Calculated properties

At the transition-state theory on HSE06-D3(BJ)//r²SCAN+rVV10 level, the reaction Si2H6(g) → Si2H5* + H* (dissociative adsorption; Si2H5 goes to the Ge atom and H to the Ga atom) at the two atoms of one dimer (bare Ge and bare Ga) on unpassivated, adsorbate-free Ge(001) surface, 2×1 (in-plane supercell area 2.56 nm²) (remark: r2SCAN+rVV10 missed its lab check on barriers) shows a log rate (base 10, s⁻¹ per free site) with the gas at 1 Torr as the initial state, at 300 °C of 1.5, a log rate (base 10, s⁻¹ per free site) with the gas at 1 Torr as the initial state, at 400 °C of 1.6, a log rate (base 10, s⁻¹ per free site) with the gas at 1 Torr as the initial state, at 500 °C of 1.7, a log10 of the rate constant in s⁻¹ from the adsorbed state at 300 °C of 6.0, a log10 of the rate constant in s⁻¹ from the adsorbed state at 400 °C of 6.9 and a log10 of the rate constant in s⁻¹ from the adsorbed state at 500 °C of 7.6.
At the transition-state theory on r²SCAN+rVV10 level, the etch step (*Si)3Si• + COF2(g) → (*Si)3SiF + COF(g) (the dangling bond taking F from COF2) on (111) surface of silicon with one F atop every top-layer Si atom (1.15 nm² slab cell) (remark: this method missed its lab check on barriers; semilocal DFT tends to lower or remove radicals' barriers) shows a lg(r/s⁻¹) per free surface site at 25 °C, starting from the gas at a pressure of 1 Torr of -12.7, a lg(r/s⁻¹) per free surface site at 250 °C, starting from the gas at a pressure of 1 Torr of -5.9, a lg(r/s⁻¹) per free surface site at 600 °C, starting from the gas at a pressure of 1 Torr of -2.0, a log10 of the rate constant (s⁻¹) from the adsorbed state at 25 °C of -6.5, a log10 of the rate constant (s⁻¹) from the adsorbed state at 250 °C of 2.0 and a log10 of the rate constant (s⁻¹) from the adsorbed state at 600 °C of 6.5.
At the transition-state theory on HSE06-D3(BJ)//r²SCAN+rVV10 with a CCSD(T) cluster correction level, the etch step (*O)SiF3 + CH2F2(g) → *OCH2F + SiF4(g) (CH2F2 breaking the last Si-O back bond; once the site has reacted with 2 HF) on amorphous SiO2 slab terminated with OH at an areal density of 4.1 nm⁻² (four-coordinate Si site, Si-F = 1.56/1.57/1.57 Å and Si-O = 1.60 Å in the initial state, 1.60 Å bond dissociates, 1.45 nm² periodic cell) (remark: r2SCAN+rVV10 missed its lab check on barriers; one patch of a glass that a learned potential made; one site of one small amorphous model; the surface is metastable, as it has a lower form) shows a log10 of the rate of passage through the TS in s⁻¹ per free site from the gas-phase reactant at 1 Torr and 25 °C of -32.5, a log10 of the rate of passage through the TS in s⁻¹ per free site from the gas-phase reactant at 1 Torr and 250 °C of -18.0, a log10 of the rate of passage through the TS in s⁻¹ per free site from the gas-phase reactant at 1 Torr and 600 °C of -10.1, a log10 of the rate constant in s⁻¹ for reaction from the adsorbed state at 25 °C of -26.0, a log10 of the rate constant in s⁻¹ for reaction from the adsorbed state at 250 °C of -10.0 and a log10 of the rate constant in s⁻¹ for reaction from the adsorbed state at 600 °C of -1.4.
According to transition-state theory on HSE06-D3(BJ)//r²SCAN+rVV10, the reaction Si2H6(g) → Si2H5* + H* (dissociative adsorption) at the two atoms of one dimer (bare Ge and bare Ge) on clean Si(001)-(2×1) with its surface layer replaced by Ge (in-plane supercell area 2.36 nm²) (remark: r2SCAN+rVV10 missed its lab check on barriers) has a log rate (base 10, s⁻¹ per free site) with the gas at 1 Torr as the initial state, at 400 °C of 2.5, a log rate (base 10, s⁻¹ per free site) with the gas at 1 Torr as the initial state, at 600 °C of 2.4, a log rate (base 10, s⁻¹ per free site) with the gas at 1 Torr as the initial state, at 800 °C of 2.3, a log rate (base 10, s⁻¹ per free site) with the gas at 1 Torr as the initial state, at 1000 °C of 2.3, a log10 of the rate constant in s⁻¹ from the adsorbed state at 400 °C of 7.8 and a log10 of the rate constant in s⁻¹ from the adsorbed state at 600 °C of 8.8.
At the transition-state theory on RPBE//r²SCAN+rVV10 level, the reaction PH3(g) → PH2* + H* (dissociative adsorption; PH2 goes to the Si atom and H to the P atom) at the two atoms of one dimer (bare Si and bare P) on unpassivated, adsorbate-free Si(001) surface, 2×1 (in-plane supercell area 2.36 nm²) (remark: r2SCAN+rVV10 missed its lab check on barriers; a lower path may exist) shows a log rate (base 10, s⁻¹ per free site) with the gas at 1 Torr as the initial state, at 400 °C of -0.5, a log rate (base 10, s⁻¹ per free site) with the gas at 1 Torr as the initial state, at 600 °C of 0.2, a log rate (base 10, s⁻¹ per free site) with the gas at 1 Torr as the initial state, at 800 °C of 0.7 and a log rate (base 10, s⁻¹ per free site) with the gas at 1 Torr as the initial state, at 1000 °C of 1.1.
According to transition-state theory on r²SCAN+rVV10, the etch step (*Ge)2GeF2 + HF(g) → (*Ge)GeF3 + *GeH (HF breaking the Ge-Ge back bond; once the site has reacted with 1 HF) on hydrogen-passivated Ge(100)-2×1 surface with one hydrogen atom on each dimer atom (A_cell = 1.28 nm²) (remark: this method missed its lab check on barriers) has a log10 of the rate of passage through the TS in s⁻¹ per free site from the gas-phase reactant at 1 Torr and 25 °C of -18.2, a log10 of the rate of passage through the TS in s⁻¹ per free site from the gas-phase reactant at 1 Torr and 250 °C of -9.0, a log10 of the rate of passage through the TS in s⁻¹ per free site from the gas-phase reactant at 1 Torr and 600 °C of -4.0, a log10 of the rate constant in s⁻¹ for reaction from the adsorbed state at 25 °C of -16.1, a log10 of the rate constant in s⁻¹ for reaction from the adsorbed state at 250 °C of -3.7 and a log10 of the rate constant in s⁻¹ for reaction from the adsorbed state at 600 °C of 2.9.
At the transition-state theory on rev-vdW-DF2//r²SCAN+rVV10 level, the reaction NH2* + HCOOH → O2CH* + NH3 (surface group's replacement) on β-Si3N4(10-10) surface with 4.5 NH2/nm² and 4.5 NH/nm² (in-plane supercell area 1.32 nm²) (remark: not checked against measurements; a barrierless path may exist) shows a log rate (base 10, s⁻¹ per free site) with the gas at 1 Torr as the initial state, at 200 °C of -1.1, a log rate (base 10, s⁻¹ per free site) with the gas at 1 Torr as the initial state, at 300 °C of -0.8, a log rate (base 10, s⁻¹ per free site) with the gas at 1 Torr as the initial state, at 400 °C of -0.5, a log10 of the rate constant in s⁻¹ from the adsorbed state at 100 °C of -1.8, a log10 of the rate constant in s⁻¹ from the adsorbed state at 200 °C of 1.2 and a log10 of the rate constant in s⁻¹ from the adsorbed state at 300 °C of 3.1.
According to transition-state theory on RPBE//r²SCAN+rVV10, the reaction SiH2(g) + H* → SiH3* (insertion in a surface bond) at a surface C atom on H-covered 4H-SiC(000-1) (0.98 nm² cell) (remark: not checked against measurements; a structure isn't fully relaxed) has a log rate (base 10, s⁻¹ per free site) with the gas at 1 Torr as the initial state, at 1100 °C of 0.5, a log rate (base 10, s⁻¹ per free site) with the gas at 1 Torr as the initial state, at 1350 °C of 1.0 and a log rate (base 10, s⁻¹ per free site) with the gas at 1 Torr as the initial state, at 1600 °C of 1.3.
At the transition-state theory on HSE06-D3(BJ)//r²SCAN+rVV10 level, the etch step CH2F2(g) → CH2F (on 1 Mg and 1 O) + F (on 1 Mg) (CH2F2 breaking its C-F bond) on clean MgO(100) surface (A_cell = 1.41 nm²) (remark: not checked against measurements) shows a log10 of the rate of passage through the TS in s⁻¹ per free site from the gas-phase reactant at 1 Torr and 25 °C of -35.7, a log10 of the rate of passage through the TS in s⁻¹ per free site from the gas-phase reactant at 1 Torr and 250 °C of -19.6, a log10 of the rate of passage through the TS in s⁻¹ per free site from the gas-phase reactant at 1 Torr and 600 °C of -10.8, a log10 of the rate constant in s⁻¹ for reaction from the adsorbed state at 25 °C of -30.4, a log10 of the rate constant in s⁻¹ for reaction from the adsorbed state at 250 °C of -12.1 and a log10 of the rate constant in s⁻¹ for reaction from the adsorbed state at 600 °C of -2.3.
At the transition-state theory on RPBE//r²SCAN+rVV10 level, the ligand transfer F* + SiCl4 → Cl* + SiFCl3, which hands Cl to a top Hf atom (originally bonded to 6 F) on amorphous-phase HfF4 (1.39 nm² slab cell) (remark: r2SCAN+rVV10 missed its lab check on barriers; one site of one small amorphous model) shows a lg(r/s⁻¹) per free surface site at 150 °C, starting from the gas at a pressure of 1 Torr of -16.8, a lg(r/s⁻¹) per free surface site at 250 °C, starting from the gas at a pressure of 1 Torr of -13.5 and a lg(r/s⁻¹) per free surface site at 350 °C, starting from the gas at a pressure of 1 Torr of -11.3.